amorphous In-Ga-O with In:Ga = 1:2, O atom (bonded to 1 In and 3 Ga; to 2 In and 2 Ga without the defect; 3.79 Å from the defect) at an O vacancy (charge +2; the missing O was bonded to 2 In and 1 Ga; nearest metals In at 1.6 Å, Ga at 2.6 Å, In at 2.6 Å, Ga at 3.1 Å and Ga at 3.6 Å) / r²SCAN (remark: not checked against measurements; a learned potential made the glass; includes a lasting rearrangement of the glass; without the cell's charged background, about 0.2 eV higher per unit of positive charge; with the core hole its sign may differ) / initial-state ΔBE(O 1s) vs. the O mean in the defect-free film -0.51 eV / change in the atom's initial-state O 1s binding energy on introducing the defect -0.09 eV
amorphous In-Ga-O with In:Ga = 2:1, O atom (bonded to 2 In and 1 Ga; to 3 In and 1 Ga without the defect; 2.10 Å from the defect) at an O vacancy (charge +2; the missing O was bonded to 3 In and 1 Ga; nearest metals Ga at 1.8 Å, In at 2.1 Å, In at 2.1 Å, In at 2.6 Å and Ga at 3.8 Å) / r²SCAN (remark: not checked against measurements; a learned potential made the glass; includes a lasting rearrangement of the glass; without the cell's charged background, about 0.2 eV higher per unit of positive charge; with the core hole its sign may differ) / initial-state ΔBE(O 1s) vs. the O mean in the defect-free film -0.02 eV / change in the atom's initial-state O 1s binding energy on introducing the defect -0.01 eV
amorphous indium gallium zinc oxide with an atomic ratio of In:Ga:Zn = 3:1:1, O atom (bonded to 3 In and 1 Zn; 3.90 Å from the defect) at an O vacancy (charge +2; the missing O was bonded to 2 In and 2 Zn; nearest metals In at 2.0 Å, In at 2.2 Å, Zn at 2.6 Å, Zn at 2.9 Å and Zn at 3.1 Å) / r²SCAN (remark: not checked against measurements; a learned potential made the glass; includes a lasting rearrangement of the glass; without the cell's charged background, about 0.2 eV higher per unit of positive charge; with the core hole its sign may differ) / initial-state ΔBE(O 1s) vs. the O mean in the defect-free film -0.27 eV / change in the atom's initial-state O 1s binding energy on introducing the defect -0.13 eV
amorphous In-Ga-O with In:Ga = 3:1, O atom (bonded to 2 In and 1 Ga; 3.37 Å from the defect) at interstitial H (charge -1; as H on metal; nearest metals In at 1.8 Å, In at 2.0 Å, Ga at 2.9 Å, In at 3.1 Å and In at 3.3 Å) / r²SCAN (remark: not checked against measurements; a learned potential made the glass; usually not the lowest form at this charge; without the cell's charged background, about 0.2 eV higher per unit of positive charge; with the core hole its sign may differ) / initial-state ΔBE(O 1s) vs. the O mean in the defect-free film 0.39 eV / change in the atom's initial-state O 1s binding energy on introducing the defect -0.01 eV